DFT results

| crystal | symmetry | system | method | remark | result |
|---|---|---|---|---|---|
| Ge<sub>7</sub>Si<sub>2</sub>Sn<sub>5</sub> | #160 | neutral Ge vacancy (site 4 of 7), cell size N<sub>atoms</sub> = 42 | PBEsol | - | density of states within about 0.4 eV of the Fermi energy 0.217 states/eV per atom |
| AsIrTe | - | film with its surfaces parallel to the (010) planes, t ≈ 12 Å, outermost Te atoms replaced with Se | HISS | - | electron affinity χ 4.3 eV |
| PbCdSn2S4 | Pm | sheet, 2 layers | HISS | doubtful | electron affinity χ 2.8 eV |
| I<sub>4</sub>TiZr | - | neutral I vacancy (site 2 of 4) in a sheet, cell size N<sub>atoms</sub> = 36 | HSE06 | - | ionization energy 4.3 eV |